Calculated properties

According to r2SCAN+rVV10 with HSE06 band edges, a BeF₂(101̄0) (P3₁21)/ScNbO₄(010) (P2/c) stack has a VBO (BeF₂ relative to ScNbO₄) of -2.19 eV and a CBO (BeF₂ relative to ScNbO₄) of 3.73 eV. According to r2SCAN+rVV10 with HSE06 band edges, a TiO₂(112) (I4₁/amd)/Bi₂SiO₅(100) (Cmc2₁) stack has a VBO (TiO₂ relative to Bi₂SiO₅) of -0.0357 eV and a CBO (TiO₂ relative to Bi₂SiO₅) of -0.181 eV. At the r2SCAN+rVV10 with HSE06 band edges level, a CaF₂(111) (Fm3̄m)/Na₂Te(111) (Fm3̄m) stack shows a VBO (CaF₂ relative to Na₂Te) of -5.25 eV and a CBO (CaF₂ relative to Na₂Te) of 1.52 eV. According to r2SCAN+rVV10 with HSE06 band edges, a GaF₃(011̄2) (R3̄c)/HfO₂(010) (Pbca) stack has a VBO (GaF₃ relative to HfO₂) of -2.17 eV and a CBO (GaF₃ relative to HfO₂) of -0.414 eV. According to r2SCAN+rVV10 with HSE06 band edges, a MoO₃(100) (Pnma)/BaS₃(100) (P4̄2₁m) stack has a VBO (MoO₃ relative to BaS₃) of -2.81 eV and a CBO (MoO₃ relative to BaS₃) of -2.06 eV. According to r2SCAN+rVV10 with HSE06 band edges, Fm-3m BaSe(100) on Fm-3m PbTe(100) has a VBO (BaSe relative to PbTe) of -1.24 eV and a CBO (BaSe relative to PbTe) of 1.05 eV. According to r2SCAN+rVV10 with HSE06 band edges, a CaSe(100) (Fm3̄m)/SrS(100) (Fm3̄m) stack has a VBO (CaSe relative to SrS) of 0.807 eV and a CBO (CaSe relative to SrS) of 0.237 eV. According to r2SCAN+rVV10 with HSE06 band edges, an InP(110) (F4̄3m)/SrZrO₃(001) (Pnma) stack has a VBO (InP relative to SrZrO₃) of 2.93 eV and a CBO (InP relative to SrZrO₃) of -0.987 eV. At the r2SCAN+rVV10 with HSE06 band edges level, a PbTe(100) (Fm3̄m)/InSb(100) (F4̄3m) stack shows a VBO (PbTe relative to InSb) of -0.478 eV. According to r2SCAN+rVV10 with HSE06 band edges, a SrF₂(110) (Fm3̄m)/AgAlS₂(101) (I4̄2d) stack has a VBO (SrF₂ relative to AgAlS₂) of -3.38 eV and a CBO (SrF₂ relative to AgAlS₂) of 2.50 eV. At the r2SCAN+rVV10 with HSE06 band edges level, a SnS₂(0001) (P3̄m1)/SrSb₂O₆(112̄0) (P3̄1m) stack shows a VBO (SnS₂ relative to SrSb₂O₆) of 1.56 eV and a CBO (SnS₂ relative to SrSb₂O₆) of -1.01 eV. At the r2SCAN+rVV10 with HSE06 band edges level, an AlN(101̄0) (P6₃mc)/Ga₂O₃(101̄1) (R3̄c) stack, fit 2 shows a VBO (AlN relative to Ga₂O₃) of 1.34 eV and a CBO (AlN relative to Ga₂O₃) of 2.34 eV. Measurements on the interface of AlN with Ga2O3 find a valence band offset of 0.09 eV (AlN's edge is the higher, AlN by plasma-enhanced ALD, XPS Kraut method). Measurements on the interface of AlN with Ga2O3 (β) find a conduction band offset of 1.39 eV (in size, AlN by CVD). According to r2SCAN+rVV10 with HSE06 band edges, a PtS₂(0001) (P3̄m1)/SrAl₄O₇(100) (C2/c) stack has a VBO (PtS₂ relative to SrAl₄O₇) of 0.646 eV and a CBO (PtS₂ relative to SrAl₄O₇) of -3.75 eV. According to r2SCAN+rVV10 with HSE06 band edges, a LaOBr(001) (P4/nmm)/GeTe(112̄0) (R3m) stack has a VBO (LaOBr relative to GeTe) of -2.89 eV and a CBO (LaOBr relative to GeTe) of 1.43 eV. At the r2SCAN+rVV10 with HSE06 band edges level, a NaAlF₄(010) (Cmcm)/MgTiO₃(011̄2) (R3̄) stack, fit 2 shows a VBO (NaAlF₄ relative to MgTiO₃) of -2.93 eV and a CBO (NaAlF₄ relative to MgTiO₃) of 1.10 eV. At the r2SCAN+rVV10 with HSE06 band edges level, a TiO₂(100) (P4₂/mnm)/BaSb₂O₆(112̄0) (P3̄1m) stack shows a VBO (TiO₂ relative to BaSb₂O₆) of 1.63 eV and a CBO (TiO₂ relative to BaSb₂O₆) of 0.144 eV. According to r2SCAN+rVV10 with HSE06 band edges, a CsF(100) (Fm3̄m)/GaBO₃(101̄1) (R3̄c) stack has a VBO (CsF relative to GaBO₃) of 0.211 eV and a CBO (CsF relative to GaBO₃) of 1.25 eV. According to r2SCAN+rVV10 with HSE06 band edges, a CdS(112̄0) (P6₃mc)/Na₂Se(110) (Fm3̄m) stack, fit 3 has a VBO (CdS relative to Na₂Se) of -0.398 eV and a CBO (CdS relative to Na₂Se) of -1.15 eV. According to r2SCAN+rVV10 with HSE06 band edges, a NaBr(100) (Fm3̄m)/CsBr(110) (Pm3̄m) stack has a VBO (NaBr relative to CsBr) of 0.113 eV and a CBO (NaBr relative to CsBr) of -0.115 eV. According to r2SCAN+rVV10 with HSE06 band edges, an AlGaN₂(100) (Pmc2₁) [wurtzite (11-20)]/BiOF(001) (P4/nmm) stack has a VBO (AlGaN₂ relative to BiOF) of 1.68 eV and a CBO (AlGaN₂ relative to BiOF) of 1.87 eV. At the r2SCAN+rVV10 with HSE06 band edges level, a ZrO₂(101) (P4₂/nmc)/Bi₂Se₃(0001) (R3̄m) stack shows a VBO (ZrO₂ relative to Bi₂Se₃) of -2.34 eV and a CBO (ZrO₂ relative to Bi₂Se₃) of 3.13 eV. According to r2SCAN+rVV10 with HSE06 band edges, a Mg₂Si(110) (Fm3̄m)/C(110) (Fd3̄m) stack, fit 3 has a VBO (Mg₂Si relative to C) of 0.320 eV and a CBO (Mg₂Si relative to C) of -4.45 eV. According to r2SCAN+rVV10 with HSE06 band edges, I4/m Ba2CaWO6(112) on R3m GeTe(11-20) has a VBO (Ba₂CaWO₆ relative to GeTe) of -3.55 eV and a CBO (Ba₂CaWO₆ relative to GeTe) of -0.0120 eV. At the r2SCAN+rVV10 with HSE06 band edges level, Cmc21 Al4CO4(010) on Imma Zn2SnO4(010) [spinel (110)] shows a VBO (Al₄CO₄ relative to Zn₂SnO₄) of 0.465 eV and a CBO (Al₄CO₄ relative to Zn₂SnO₄) of 2.86 eV.